| Compound | Space group | Case | Theory | Result |
|---|---|---|---|---|
| Ag2AlBTe4 | I-4 | - | r²SCAN | modulus of elasticity in shear 21 GPa; modulus of elasticity in tension 55 GPa |
| intermetallic Mg5In6 | C2/m | - | r²SCAN | ρ_calc 5.11 g cm⁻³; ΔE vs. competing phases 22 meV per atom; atomisation energy per atom 2.19 eV/atom; DOS at EF 0.38 per eV per atom |
| CoGaO3 (cobalt gallium oxide) | C2/m | temperature: 300 | HSE | largest principal value of the lattice thermal conductivity tensor at 300 K (HSE06, phonon BTE) 78.62 W m⁻¹ K⁻¹; average lattice thermal conductivity without isotope scattering at 300 K from the Boltzmann transport equation using HSE06 50.66 W m⁻¹ K⁻¹; 4-phonon scattering normalised by total scattering for heat-transporting modes at 300 K (phonon Boltzmann equation, HSE06 hybrid DFT) 3.6 %; mean free path above which phonons carry half of the heat at 300 K (Boltzmann transport, HSE06) 127.9 nm; BTE-calculated a-axis lattice thermal conductivity κL at T = 300 K at the HSE06 level 30.54 W m⁻¹ K⁻¹; BTE-calculated LTC along the b axis at 300 K using HSE06 78.62 W m⁻¹ K⁻¹ |
| SrHg3Ti4O12 (strontium mercury titanium oxide) | P63/mcm | - | HSE | calculated smallest direct gap 3.06 eV |